Calculated properties

crystal & system & method & remark & excess energy over the bulk monoclinic (P21/c) polymorph and free H2O molecules at 0 K [meV per cation] \\
\hline
a free-standing (101) film of 2 cation layers cut from tetragonal (P42/nmc) HfO2 & indexed on a 3.6 × 3.6 × 5.2 Å cell, with 4 H2O taken up on each face per 45 Å² cell & HSE06 on r2SCAN+rVV10 geometries & not checked against measurements; it may have no barrier to the lower form; only metastable & 3.1 \\
freestanding (100)-oriented monoclinic ZrO2 (P21/c) thin film with a thickness of 6 cation layers & H2O adsorbed on both faces, 1 per 28 Å² on each & r2SCAN on r2SCAN+rVV10 geometries & not checked against measurements & 208.8 \\
freestanding (011)-oriented monoclinic Hf0.5Zr0.5O2 (P21/c) thin film with a thickness of 8 cation layers & interleaved Hf and Zr planes, top and bottom surfaces each with 3 H2O adsorbed per 38 Å² cell & LDA on r2SCAN+rVV10 geometries & not checked against measurements & -157.8 \\